non-crystalline InGaZnO₄, O vacancy holding one H (charge 0; as H on metal; the missing O was bonded to 2 Ga and 1 Zn; nearest metals Ga at 1.9 Å, Zn at 2.5 Å, Ga at 2.9 Å, Ga at 3.0 Å and In at 3.6 Å) by HSE06 hybrid DFT (remark: not checked against measurements; a learned potential made the glass) -> energy above the average of the two neighbouring charge states (positive values indicate a form that is never stable) 1.14 eV